Compound  Space group  Theory  Result
K4SiSe2S2 (011)  P21212  r2SCAN+rVV10  γ_surf 0.26 J/m2
KPtAsS2  P21  HSE06 hybrid DFT  calculated minimum direct band gap 2.69 eV
Ba15CdPt8O24 (001)  Pm  r2SCAN meta-GGA  γ_surf 0.50 J/m2
Sr16Ti6IrNbO32  P-1  r2SCANh  crystallographic density D_x 5.40 g/cm^3
RbNaCaLu4O8  P2/c  HSE06 hybrid DFT  calculated band gap 5.44 eV
NbReO6  P-421m  r2SCAN+rVV10  bulk modulus B_0 78 GPa
Pt3Ag2Au3B  P-62m  r2SCAN meta-GGA  volume 15.7 Å³ per atom
GdCu8Cd3GaGe3Te4Se12  Cm  r2SCANh  formation energy from the elements -0.52 eV atom⁻¹
Fe2Pt3Bi  I4/mmm  r2SCAN meta-GGA  volume 17.7 Å³ per atom
Na5WSbSe8  P-4  r2SCAN+rVV10  bulk modulus B_0 20 GPa
TiVO4(OH)  P21/c  r2SCAN+U+rVV10  bulk modulus B_0 75 GPa
Ti3W10C13  P63/mmc  r2SCAN meta-GGA  shear elastic modulus 269 GPa; tensile modulus 650 GPa
La2O  P4/mmm  r2SCAN meta-GGA  elongation of the equilibrium morphology 1.11; particle flatness (Wulff model) 1; fractional area of the dominant set of symmetry-equivalent faces on the Wulff polyhedron 32 %; average surface energy of the equilibrium crystal shape 0.78 J/m2; energy of formation for a particle 5 nanometres in size -1.863 eV atom⁻¹; Wulff crystal sphericity 0.94
BeGeSi2As2  Cmc21  r2SCAN meta-GGA  formation energy from the elements -0.17 eV atom⁻¹
AgTa2F12  P-1  r2SCAN+rVV10  calculated band gap 1.28 eV
Cd2ZnSe2S  Cmc21  HSE06+D3  formation energy from the elements -0.76 eV atom⁻¹